Simulation summary

[harmonic transition-state theory on RPBE//rev-vdW-DF2] decomposition CH2N(CH2)CHC* → CH2N(CH)CHC* + H* over Ni-terminated δ-Ni2Si(100), indexed with b < a < c: base-10 logarithm of the forward reaction rate constant in s⁻¹ at 200 °C = 4.0, base-10 logarithm of the forward reaction rate constant in s⁻¹ at 300 °C = 5.6, base-10 logarithm of the forward reaction rate constant in s⁻¹ at 400 °C = 6.7, lg(k_rev/s⁻¹) at 300 °C, site-normalised, unit coverages = 9.8